P21/c monoclinic phase of ZrO₂ with Si dopants on 3.12% of cation sites and Sn co-dopants on 3.12%, stress-free, one quasi-random Zr30SiSnO64 cell | r2SCAN+rVV10 | average Bader charge per Si atom: 3.29 e | average Bader charge per Zr atom: 2.68 e | average Bader charge per Sn atom: 2.60 e | average Bader charge per O atom: -1.35 e